First-principles data

Task: estimate the r2SCAN result for monoclinic Pt5Rh5Co2 (C2/m) (remark: metallic, and in good metals electrons carry most of the heat).
Answer: B/G ratio 2.17, longitudinal wave velocity 5.01 km/s, transverse acoustic velocity 2.68 km/s, mean sound velocity vm 2.99 km/s, Debye temperature θD 368 K and minimal lattice thermal conductivity (k_min) 0.99 W/m-K